DFT results

We ran PBEsol on a neutral As-on-Tl antisite (next to 1 As and 3 P) in Tl3Al3P3SbAs2 in P31m (36-atom cell, from the pure elements) and found that its energy of formation is 0.71 eV.

We ran r²SCAN+rVV10 on a neutral Li vacancy in LiMg2Ga in Fm-3m (32-atom cell, from the pure elements) (remark: doubtful: it includes the strain energy of another functional's geometry) and found that its energy of formation is -0.05 eV.

We ran r2SCAN on the point defect P_S (next to 2 Sn and 1 Ti) in TiSn3S8 in R-3m (substitution level 1/16) and found that its substitution energy E_sub is 2.19 eV.

When VW2Ta3C6 in P-6 is calculated with PET-OMAD-S (machine-learned potential), the isotropic shear modulus μ (Hill approximation) is 137.5 GPa, the Hill-averaged Young's modulus is 353.8 GPa, the c11 is 418.3 GPa, the c12 is 219.7 GPa, the c13 is 143.2 GPa and the c33 is 659.3 GPa.

When gamma-brass Ir2Zn11 is calculated with PBEsol (remark: doubtful), the near-Fermi-level density of states (DOS, window half-width ≈ 0.4 eV) is 0.322 states/eV per atom.

We ran PBE+D3(BJ) on a nanosheet of ReSSe in P-3m1 (number of layers: 2) and found that its energy of cleavage is 0.78 J m⁻².

When the V2AlC MAX phase(11-20) surface (7.2 Å thick) is calculated with PBEsol, the work function φ is 3.85 eV.

When MoAl12 in Im-3 is calculated with RPBE, the near-Fermi-level density of states (DOS, window half-width ≈ 0.4 eV) is 0.335 states/eV per atom.

When the point defect Vac_Ge^{×} (site 1 of 2) in R8 Ge (biaxially strained by +1% in the (0001) plane, cell of 32 atoms) is calculated with PBE, the near-Fermi-level density of states (DOS, window half-width ≈ 0.4 eV) is 0.260 states/eV per atom.

We ran PBEsol on a nanosheet of TiAsCl in P3m1 (1L) (remark: doubtful) and found that its ionization potential is 5.14 eV.

We ran r2SCAN on the point defect Vac_Ge^{×} (site 2 of 2) in SnGe2SiO8 in Imm2 (36-atom simulation cell) and found that its total magnetic moment per cell is 4 μ_B.

When Ga4Al2SbPAs4 in C2 is calculated with PBEsol, the density is 4.681 g/cm³, the ⟨dNN⟩ is 2.444 Å, the length of lattice vector a is 5.711 Å, the unit-cell parameter b is 17.07 Å, the c-axis length is 5.713 Å and the β (conventional cell) is 90.01 °.